DFT results

Calculations on rhombohedral SbS2 (R-3m) with DFT (r2SCAN) yield a magnetization M of 0.00 μ_B/atom. Calculations on rhombohedral ReTaO6 (R3) with DFT (r2SCAN) yield a magnetization M of 0.00 μ_B/atom. Calculations on orthorhombic Cu6P2S (Immm) with DFT (r2SCAN) yield a magnetization M of 0.00 μ_B/atom. With hybrid DFT (HSE06), we obtain for HgPt2S3 (I-4m2) a magnetization M of 0.00 μ_B/atom.